Simulation summary

crystal & space group & theory & remark & result \\
\hline
orthorhombic Sc₄Ni₂C₅ & Pmm2 & r²SCAN & - & plasma frequency 2.80 eV; rms Fermi velocity 4.10 ×10⁵ m/s; resistivity times mean free path 26.8 ×10⁻¹⁶ Ω m²; lowest plasma frequency 0.99 eV; highest plasma frequency 4.41 eV; resistivity times mean free path along best axis 11.4 ×10⁻¹⁶ Ω m² \\
LiCr(CO3)(SO4) & P21 & r2SCAN+U & - & nearest neighbours (C–O) 1.23 Å; nearest neighbours (S–O) 1.47 Å; nearest neighbours (Li–O) 1.87 Å; nearest neighbours (Cr–O) 1.96 Å \\
hexagonal Zr₃GaC₂ & P6₃/mmc & r²SCAN & - & permittivity at 633 nm (ε1) 5.3; permittivity at 633 nm (ε2) 18 \\
hexagonal MgNi₆Si₆ & P6/mmm & r²SCAN & - & permittivity at 633 nm (ε1) -0.40; permittivity at 633 nm (ε2) 18 \\
monoclinic ZrCu₃Ga & P2₁/m & r²SCAN & - & mean Bader basin volume (Zr) 14.6 Å³; mean Bader basin volume (Cu) 14.2 Å³; mean Bader basin volume (Ga) 14.8 Å³ \\
orthorhombic Bi₂CoO₃(SO₄) & Pbcm & r2SCAN+U+rVV10 & - & mean Bader basin volume (Bi) 19.4 Å³; mean Bader basin volume (Co) 10.3 Å³; mean Bader basin volume (S) 3.5 Å³; mean Bader basin volume (O) 13.8 Å³ \\
SrCu4Ag & F-43m & r²SCAN & - & nearest neighbours (Cu–Cu) 2.53 Å; nearest neighbours (Cu–Ag) 3.01 Å; nearest neighbours (Sr–Cu) 3.02 Å \\
tetragonal CoIr₅Al₄ & P4/mmm & r²SCAN & - & magnetic moment 0.00 μB per atom \\
Tl2Pb3HgCl8 & R3m & r2SCAN+rVV10 & - & volume 36.3 Å³ per atom \\
tetragonal CuAu₆Al & I4/mmm & r²SCAN & metallic, and in good metals electrons carry most of the heat & bulk over shear modulus 5.45; longitudinal sound speed 3.41 km/s; transverse sound speed 1.31 km/s; mean sound speed 1.49 km/s; Debye temperature 174 K; minimum lattice thermal conductivity 0.52 W/(m K) \\
orthorhombic NbPd₂Pt & Pmmn & r²SCAN & - & shear modulus 76.4 GPa; Young's modulus 206 GPa; Poisson ratio 0.35; density 13.5 g/cm³; hydrostatic bulk modulus 228 GPa; universal anisotropy index 0.86 \\
LuNiZn4 & P-6m2 & r²SCAN & - & electrons per atom (filled shells, Zn 3d) 10; band centre from the Fermi level (filled shells, Zn 3d) -7.62 eV \\